Within hybrid DFT (HSE06), a 2D sheet of WSeTe (two stacked monolayers, same orientation, tellurium over hollow sites) (remark: doubtful) is found to have a conduction band minimum below the vacuum level of 4.33 eV. A sheet of BiSbSeTe2 (two layers, turned 180°, Te over Te) was studied in HSE06@PBE (remark: doubtful), where its conduction band minimum below the vacuum level equals 4.78 eV.